bare W(110), I atom (bonded to 3 W of the surface; one of 4 alike) of reacted SiI4 (split into Si (on W) and 4 × I (on W)), coverage 0.88 per nm²
functional: r²SCAN+rVV10
remark: other products may be lower
minimum I–W bond distance to the substrate: 2.81 Å
d<sub>max</sub>(I–W) to the surface: 2.95 Å
vertical distance above the highest heavy atom of the adsorbate-free surface: 2.3 Å